First-principles data

Formula; Functional; Remark; Nearest Cu neighbor distance at the minimum-energy binding site [angstrom]; Height above the topmost atom of the clean surface at the most stable adsorption site [angstrom]; Bader charge at the lowest-energy site [e]; Adatom local spin magnetic moment, magnitude, by Hirshfeld analysis at the energetically most favorable site [μB]
single ruthenium adatom on Cu(100) whose surface layer is a quarter Sb; r²SCAN+rVV10; "the adatom is metastable, as it's lower once it enters or rearranges the surface; the added element's arrangement is assumed"; 2.42; 1.18; -0.03; 2.02